First-principles data

Crystal, Symmetry, System, Functional, Result
MgLa2Co2, Immm, -, r²SCAN, unit-cell parameter a 4.417 Å; lattice parameter b 5.795 Å; unit-cell parameter c 8.598 Å; density 6.337 g/cm^3; ⟨dNN⟩ 2.675 Å; shortest nearest-neighbor distance 2.206 Å
WZnAl2, "I-4m2, #119", -, r²SCAN, unit-cell parameter a 3.703 Å; unit-cell parameter c 8.456 Å
In3GaSe2S2, Pm, "As substituting for S (site 1 of 4), 1 in 8", r²SCAN+D3(BJ), "unit-cell parameter a 6.773 Å; lattice parameter b 3.904 Å; unit-cell parameter c 16.15 Å; doped-site bond distance d_avg, averaged over the 3 nearest neighbours 2.523 Å; ΔV_atom/V_atom 0.042 %"
Li5AgCu, "Imm2, #44", -, r²SCAN, unit-cell parameter a 2.797 Å; lattice parameter b 3.972 Å; unit-cell parameter c 19.86 Å; density 3.101 g/cm^3; ⟨dNN⟩ 2.679 Å; Ag–neighbour distance averaged over the 12 closest atoms 2.814 Å
In4Al3As7, "Imm2, #44", "Te atom occupying an As lattice site (next to 3 Al and 1 In), substituted fraction x = 1/14", r²SCAN, "unit-cell parameter a 4.227 Å; lattice parameter b 29.82 Å; unit-cell parameter c 5.925 Å; doped-site bond distance d_avg, averaged over the 4 nearest neighbours 2.785 Å; ΔV_atom/V_atom 2.847 %"
NaScP2S6, Fdd2, "Hf substituting for Sc, 1 in 4", r²SCAN, "unit-cell parameter a 8.225 Å; lattice parameter b 11.26 Å; unit-cell parameter c 21.86 Å; doped-site bond distance d_avg, averaged over the 6 nearest neighbours 2.583 Å; ΔV_atom/V_atom -0.311 %"
In2Ga2P3As, P1, -, r²SCAN, unit-cell parameter a 4.038 Å; lattice parameter b 6.992 Å; unit-cell parameter c 13.97 Å
CsPtF6, -, "(11-20) film, about 8 Å thick (on the ordered crystal's own axes)", GGA-PBEsol, unit-cell parameter a 5.336 Å; lattice parameter b 7.039 Å; ⟨dNN⟩ 2.044 Å; z_max − z_min of the atomic positions 6.702 Å
Mg2BeCdS4, "R3m, #160", -, r²SCAN, unit-cell parameter a 3.891 Å; unit-cell parameter c 77.64 Å
MgInAlO4, "Cm, #8", "Cd atom occupying an Al lattice site (4-fold site), substituted fraction x = 1/4", r²SCAN, "unit-cell parameter a 10.47 Å; lattice parameter b 6.203 Å; unit-cell parameter c 6.075 Å; doped-site bond distance d_avg, averaged over the 4 nearest neighbours 2.159 Å; ΔV_atom/V_atom 4.544 %"
Sr2Ir2GaSi, P4mm, "As substituting for Si, 1 in 4", r²SCAN, "unit-cell parameter a 4.238 Å; unit-cell parameter c 7.786 Å; doped-site bond distance d_avg, averaged over the 4 nearest neighbours 2.494 Å; ΔV_atom/V_atom 0.345 %"
Ca2GdO3, "C2/m, #12", "Ta atom occupying a Ca lattice site, substituted fraction x = 1/8", GGA-PBEsol, "unit-cell parameter a 5.813 Å; lattice parameter b 3.356 Å; unit-cell parameter c 8.178 Å; doped-site bond distance d_avg, averaged over the 6 nearest neighbours 2.258 Å; ΔV_atom/V_atom -2.954 %"
In5AsSb4, R-3m, -, GGA-PBEsol, unit-cell parameter a 4.180 Å; unit-cell parameter c 52.48 Å; density 7.128 g/cm^3; ⟨dNN⟩ 2.951 Å; shortest nearest-neighbor distance 2.853 Å
BiGaTeO6, P312, "Al substituting for Ga, 1 in 6", r²SCAN, "unit-cell parameter a 5.149 Å; unit-cell parameter c 5.011 Å; doped-site bond distance d_avg, averaged over the 6 nearest neighbours 1.916 Å; ΔV_atom/V_atom -0.518 %"
Ti12NiAl3, P4/mmm, "Cd substituting for Al (site 2 of 2), 1 in 6", r²SCAN, "unit-cell parameter a 4.024 Å; unit-cell parameter c 16.09 Å; doped-site bond distance d_avg, averaged over the 12 nearest neighbours 2.905 Å; ΔV_atom/V_atom 0.876 %"
Hf4SnS3Se7, P3m1, "In substituting for Hf (site 2 of 4), 1 in 12", r²SCAN+D3(BJ), "unit-cell parameter a 3.722 Å; unit-cell parameter c 30.74 Å; doped-site bond distance d_avg, averaged over the 6 nearest neighbours 2.707 Å; ΔV_atom/V_atom 0.263 %"